## TaSbBr (P3m1)
LDA results
remark: doubtful
electronic DOS in a window of about ±0.2 eV centered on the Fermi energy: 0.481 states/eV per atom

## BiCd2AsSe6 (P31m), same cell size and shape as Cd2BiAsTe6
revPBE results
electronic DOS in a window of about ±0.2 eV centered on the Fermi energy: 1.027 states/eV per atom

## ordered W0.5Mo0.5 (Imma), starting space group Imma
GGA-PBEsol results
electronic DOS in a window of about ±0.2 eV centered on the Fermi energy: 0.525 states/eV per atom
⟨vF⟩: 7.529 10⁵ m/s

## Co2Zr (Fd-3m)
WC results
electronic DOS in a window of about ±0.2 eV centered on the Fermi energy: 1.237 states/eV per atom

## NiPdCoFe3 (P4mm)
GGA-PBEsol results
electronic DOS in a window of about ±0.2 eV centered on the Fermi energy: 1.116 states/eV per atom
spin polarisation near the Fermi level: -73.10 %
maximum local spin moment: 2.929 μB

## hcp magnesium
GGA-PBEsol results
remark: doubtful
electronic DOS in a window of about ±0.2 eV centered on the Fermi energy: 0.382 states/eV per atom

## ordered Sn0.125Ge0.875 (R3), (0001) biaxial strain, ε = +1.2%
GGA-PBEsol results
electronic DOS in a window of about ±0.2 eV centered on the Fermi energy: 0.271 states/eV per atom

## NbO2 (Fm-3m)
GGA-PBEsol results
electronic DOS in a window of about ±0.2 eV centered on the Fermi energy: 1.159 states/eV per atom
⟨vF⟩: 1.938 10⁵ m/s
total-energy difference E − E_C2/m: 169.5 meV per atom

## Pb2Ca (P6_3/mmc), under biaxial strain of -3% in the (0001) plane, other dimensions fixed
r2SCAN+SOC results
electronic DOS in a window of about ±0.2 eV centered on the Fermi energy: 0.404 states/eV per atom
energy difference ΔE with respect to the unstrained lattice: 21.93 meV per atom
mean in-plane stress σ∥ (positive = tensile): -3.792 GPa

## PtGe3Se3Te (P4/mmm), -1% [110] uniaxial strain
BLYP results
remark: doubtful
electronic DOS in a window of about ±0.2 eV centered on the Fermi energy: 0.224 states/eV per atom

## MoReO6 (P4mm)
LDA results
electronic DOS in a window of about ±0.2 eV centered on the Fermi energy: 0.165 states/eV per atom

## Ga3SbN4 (P-43m)
GGA-PBEsol results
electronic DOS in a window of about ±0.2 eV centered on the Fermi energy: 0.276 states/eV per atom

## Sn2C3Si3 (Cm), +2.25% [001] uniaxial strain
WC results
electronic DOS in a window of about ±0.2 eV centered on the Fermi energy: 0.169 states/eV per atom

## InAuSTe (R3m), same cell size and shape as AuGaSTe
revTPSS results
electronic DOS in a window of about ±0.2 eV centered on the Fermi energy: 0.071 states/eV per atom

## β-molybdenum digermanide (I4/mmm), under biaxial strain of +1% in the (001) plane, other dimensions fixed
LDA results
electronic DOS in a window of about ±0.2 eV centered on the Fermi energy: 0.250 states/eV per atom
⟨vF⟩: 3.908 10⁵ m/s

## FeMn3P4 (Pm)
GGA-PBE results
electronic DOS in a window of about ±0.2 eV centered on the Fermi energy: 0.605 states/eV per atom
spin polarisation near the Fermi level: -51.90 %
maximum local spin moment: 1.494 μB

## V8CN (P4/mmm), at 9 GPa
LDA results
electronic DOS in a window of about ±0.2 eV centered on the Fermi energy: 1.241 states/eV per atom

## MoIrO5 (Amm2), under biaxial strain of +1.6% in the (001) plane, other dimensions fixed
GGA-PBE results
electronic DOS in a window of about ±0.2 eV centered on the Fermi energy: 0.304 states/eV per atom
energy difference ΔE with respect to the unstrained lattice: 11.41 meV per atom
mean in-plane stress σ∥ (positive = tensile): 8.138 GPa

## ZrSeTe, sheet, +2% uniaxial strain in its plane, at right angles to a shortest lattice vector
r²SCAN results
electronic DOS in a window of about ±0.2 eV centered on the Fermi energy: 0.161 states/eV per atom

## NiCo4Fe (P3m1)
optB88-vdW results
electronic DOS in a window of about ±0.2 eV centered on the Fermi energy: 0.962 states/eV per atom
spin polarisation near the Fermi level: -59.34 %
maximum local spin moment: 2.352 μB

## Cu2In2SnSb (P-4m2), +4.5% biaxial strain in the (001) plane
GGA-PBE results
electronic DOS in a window of about ±0.2 eV centered on the Fermi energy: 0.359 states/eV per atom

## PdGe (P63/mmc)
RPBE results
remark: doubtful: it relaxed to a cell whose proportions differ from the given one's by over 8%
electronic DOS in a window of about ±0.2 eV centered on the Fermi energy: 0.419 states/eV per atom
⟨vF⟩: 8.414 10⁵ m/s

## CdI2-type platinum diselenide
optB88-vdW results
remark: doubtful: it relaxed to a cell whose proportions differ from the given one's by over 8%
electronic DOS in a window of about ±0.2 eV centered on the Fermi energy: 0.180 states/eV per atom

## rubidium (I4_1/amd)
LDA results
electronic DOS in a window of about ±0.2 eV centered on the Fermi energy: 0.867 states/eV per atom
⟨vF⟩: 6.300 10⁵ m/s